Calculated properties

Q: What does HSE06 on r²SCAN geometries give for a Ga atom (bonded to 4 O; 3.94 Å from the defect) at an O vacancy (charge +2; the missing O was bonded to 2 In and 1 Ga; nearest metals Ga at 2.0 Å, In at 2.0 Å, In at 2.9 Å, In at 3.4 Å and Ga at 3.5 Å) in In-Ga-Zn oxide (amorphous, 1:2:1 metal atomic ratio) (remark: such values missed their lab check; a learned potential made the glass; includes a lasting rearrangement of the glass)?
A: The ⁷¹Ga C_Q is 7.0 MHz.

Q: What does HSE06 on r²SCAN geometries give for a Ga atom (bonded to 4 O; 2.71 Å from the defect) at interstitial H (charge +1; as a hydroxyl; nearest metals Ga at 2.2 Å, Zn at 2.4 Å, Zn at 2.5 Å, Zn at 2.6 Å and Ga at 2.7 Å) in a-GaZnO (Ga:Zn = 1:1) (remark: such values missed their lab check; a learned potential made the glass)?
A: The ⁷¹Ga C_Q is 11.7 MHz.

Task: estimate the r²SCAN result for a Ga atom (bonded to 4 O at 1.81 to 1.87 Å) in In-Ga-Zn oxide (amorphous, 2:1:1 metal atomic ratio) (undefected host, quenched structure no. 3) (remark: such values missed their lab check; a learned potential made the glass).
Answer: ⁷¹Ga C_Q 12.3 MHz and EFG asymmetry parameter η 0.77

Q: What does HSE06 on r²SCAN geometries give for a Ga atom (bonded to 4 O; 3.73 Å from the defect) at interstitial H (charge -1; as a hydroxyl; nearest metals Ga at 2.5 Å, Zn at 2.5 Å, In at 2.7 Å, Zn at 3.0 Å and In at 3.1 Å) in reduced-density amorphous InGaZnO4 (ρ = 5.24 g cm⁻³) (remark: such values missed their lab check; a learned potential made the glass; it may ionize in a larger cell; metals trap two of the electrons, and in HSE06 such forms are almost never as stable as charge +1; includes a lasting rearrangement of the glass)?
A: The ⁷¹Ga C_Q is 15.1 MHz.

Q: What does r²SCAN give for a Ga atom (bonded to 4 O; 3.94 Å from the defect) at interstitial H (charge -1; as a hydroxyl; nearest metals Zn at 2.4 Å, Ga at 2.4 Å, Ga at 2.9 Å, Ga at 3.1 Å and Ga at 3.6 Å) in a-GaZnO (Ga:Zn = 5:1) (remark: such values missed their lab check; a learned potential made the glass; metals trap two of the electrons, and in HSE06 such forms are almost never as stable as charge +1; includes a lasting rearrangement of the glass)?
A: The ⁷¹Ga C_Q is -16.8 MHz and the EFG asymmetry parameter η is 0.41.

Q: What does HSE06 on r²SCAN geometries give for a Ga atom (bonded to 4 O; 3.25 Å from the defect) at interstitial H (charge -1; as H on metal; nearest metals In at 1.7 Å, Zn at 2.8 Å, In at 3.1 Å, Ga at 3.2 Å and Ga at 3.2 Å) in In-Ga-Zn oxide (amorphous, 3:2:1 metal atomic ratio) (remark: such values missed their lab check; a learned potential made the glass; usually not the lowest form at this charge)?
A: The ⁷¹Ga C_Q is -10.4 MHz.

Task: estimate the LAK on r²SCAN geometries result for a Ga atom (with a share of the trapped electrons; neighbours O at 1.90, 1.90, 2.02 and 2.18 Å; nearest metal In at 2.65 Å; 1.71 Å from the defect) at an O vacancy holding one H (charge -1; as H on metal; the missing O was bonded to 1 In and 2 Ga; nearest metals In at 1.5 Å, Ga at 1.7 Å, Ga at 2.7 Å, Ga at 3.5 Å and In at 3.7 Å) in a-InGaO (In:Ga = 1:1) (remark: such values missed their lab check; a learned potential made the glass; metals trap two of the electrons, and in HSE06 such forms are almost never as stable as charge +1).
Answer: ⁷¹Ga C_Q 12.5 MHz and EFG asymmetry parameter η 0.52

Task: estimate the LAK on r²SCAN geometries result for a Ga atom (bonded to 5 O at 1.89 to 2.00 Å) in In-Ga-Zn oxide (amorphous, 2:2:1 metal atomic ratio) (undefected host, quenched structure no. 4) (remark: such values missed their lab check; a learned potential made the glass).
Answer: ⁷¹Ga C_Q 21.8 MHz

Task: estimate the r²SCAN result for a Ga atom (bonded to 4 O; 3.60 Å from the defect) at interstitial H (charge -1; as H on metal; nearest metals Ga at 1.6 Å, Ga at 2.8 Å, Ga at 2.9 Å, Ga at 3.0 Å and Ga at 3.2 Å) in amorphous Ga2O3 (a-Ga2O3) (remark: such values missed their lab check; a learned potential made the glass; usually not the lowest form at this charge).
Answer: ⁷¹Ga C_Q 5.7 MHz and EFG asymmetry parameter η 0.78

Task: estimate the HSE06 on r²SCAN geometries result for a Ga atom (bonded to 4 O; 3.67 Å from the defect) at an O vacancy (charge +2; the missing O was bonded to 2 In and 2 Zn; nearest metals Zn at 2.4 Å, In at 2.4 Å, In at 2.4 Å, Zn at 2.9 Å and Zn at 3.4 Å) in In-Ga-Zn oxide (amorphous, 1:1:4 metal atomic ratio) (remark: such values missed their lab check; a learned potential made the glass).
Answer: ⁷¹Ga C_Q 15.4 MHz

Task: estimate the HSE06 on r²SCAN geometries result for a Ga atom (bonded to 4 O; 3.73 Å from the defect) at an O vacancy holding one H (charge +1; as H on metal; the missing O was bonded to 3 Ga; nearest metals Ga at 1.8 Å, Ga at 1.8 Å, Ga at 2.2 Å, Ga at 3.5 Å and Ga at 3.9 Å) in amorphous In-Ga oxide (In:Ga = 1:5) (remark: such values missed their lab check; a learned potential made the glass).
Answer: ⁷¹Ga C_Q 15.4 MHz

Q: What does r²SCAN give for a Ga atom (with a share of the trapped electrons; neighbours O at 1.89, 1.94 and 1.97 Å; nearest metal Zn at 2.36 Å; 2.51 Å from the defect) at interstitial H (charge -1; as a hydroxyl; nearest metals Ga at 2.3 Å, Ga at 2.5 Å, Ga at 2.6 Å, Zn at 3.1 Å and Zn at 3.1 Å) in a-GaZnO (Ga:Zn = 1:2) (remark: such values missed their lab check; a learned potential made the glass; metals trap two of the electrons, and in HSE06 such forms are almost never as stable as charge +1)?
A: The ⁷¹Ga C_Q is -25.2 MHz and the EFG asymmetry parameter η is 0.33.

Q: What does r²SCAN give for a Ga atom (bonded to 4 O; to 5 O without the defect; 3.57 Å from the defect) at interstitial H (charge -1; as H on metal; nearest metals Ga at 1.5 Å, Ga at 1.9 Å, Ga at 3.1 Å, Ga at 3.6 Å and In at 3.8 Å) in In-Ga-Zn oxide (amorphous, 2:3:1 metal atomic ratio) (remark: such values missed their lab check; a learned potential made the glass; usually not the lowest form at this charge; includes a lasting rearrangement of the glass)?
A: The ⁷¹Ga C_Q is -25.9 MHz and the EFG asymmetry parameter η is 0.35.

Task: estimate the HSE06 on r²SCAN geometries result for a Ga atom (with a share of the trapped electrons; neighbours O at 1.87, 1.89 and 2.08 Å; nearest metal Ga at 2.52 Å; 1.71 Å from the defect) at an O vacancy (charge 0; the missing O was bonded to 3 Ga; nearest metals Ga at 1.6 Å, Ga at 1.7 Å, Ga at 2.4 Å, Ga at 2.8 Å and Ga at 3.2 Å) in amorphous In-Ga-Zn oxide (In:Ga:Zn = 1:4:1) (remark: such values missed their lab check; a learned potential made the glass).
Answer: ⁷¹Ga C_Q 33.2 MHz and EFG asymmetry parameter η 0.74

Task: estimate the HSE06 on r²SCAN geometries result for a Ga atom (bonded to 4 O; 3.07 Å from the defect) at an O vacancy holding one H (charge +1; as H on metal; the missing O was bonded to 2 In and 2 Zn; nearest metals Zn at 1.9 Å, In at 2.1 Å, In at 2.9 Å, Zn at 3.1 Å and Ga at 3.1 Å) in amorphous In-Ga-Zn oxide (In:Ga:Zn = 3:1:2) (remark: such values missed their lab check; a learned potential made the glass).
Answer: ⁷¹Ga C_Q 16.2 MHz

Task: estimate the HSE06 on r²SCAN geometries result for a Ga atom (bonded to 4 O; to 5 O without the defect; 3.57 Å from the defect) at interstitial H (charge +1; as a hydroxyl; nearest metals In at 2.6 Å, In at 2.6 Å, In at 2.9 Å, In at 3.2 Å and Ga at 3.4 Å) in a-InGaO (In:Ga = 2:1) (remark: such values missed their lab check; a learned potential made the glass).
Answer: ⁷¹Ga C_Q 24.8 MHz

Task: estimate the r²SCAN result for a Ga atom (bonded to 4 O; 3.41 Å from the defect) at an O vacancy (charge 0; the missing O was bonded to 2 In and 1 Ga; nearest metals Ga at 1.6 Å, In at 1.9 Å, In at 2.4 Å, Ga at 3.0 Å and Ga at 3.4 Å) in a-InGaO (In:Ga = 1:2) (remark: such values missed their lab check; a learned potential made the glass).
Answer: ⁷¹Ga C_Q 16.3 MHz and EFG asymmetry parameter η 0.41

Q: What does r²SCAN with semicore states give for a Ga atom (bonded to 4 O at 1.83 to 1.90 Å) in amorphous In-Ga oxide (In:Ga = 3:1) (defect-free, quenched sample 1) (remark: such values missed their lab check; a learned potential made the glass)?
A: The ⁷¹Ga C_Q is 38.2 MHz.

Task: estimate the LAK on r²SCAN geometries result for a Ga atom (bonded to 4 O at 1.80 to 1.87 Å) (the 2nd highest in coupling of 4 such) in In-Ga-Zn oxide (amorphous, 1:3:6 metal atomic ratio) (undefected host, quenched structure no. 3) (remark: such values missed their lab check; a learned potential made the glass).
Answer: ⁷¹Ga C_Q 18.4 MHz

Task: estimate the r²SCAN result for a Ga atom (bonded to 4 O at 1.85 to 1.88 Å) (the lower in coupling of 2 such) in In-Ga-Zn oxide (amorphous, 1:3:2 metal atomic ratio) (undefected host, quenched structure no. 7) (remark: such values missed their lab check; a learned potential made the glass).
Answer: ⁷¹Ga C_Q -14.7 MHz and EFG asymmetry parameter η 0.62

Q: What does r²SCAN give for a Ga atom (bonded to 4 O; 3.96 Å from the defect) (the lower in coupling of 2 such) at an O vacancy holding two H (charge 0; as two H on metals; the missing O was bonded to 3 In and 1 Zn; nearest metals In at 2.1 Å, Zn at 2.3 Å, In at 2.5 Å, In at 2.6 Å and Zn at 3.4 Å) in amorphous In-Ga-Zn oxide (In:Ga:Zn = 1:1:2) (remark: such values missed their lab check; a learned potential made the glass; includes a lasting rearrangement of the glass)?
A: The ⁷¹Ga C_Q is -15.0 MHz and the EFG asymmetry parameter η is 0.60.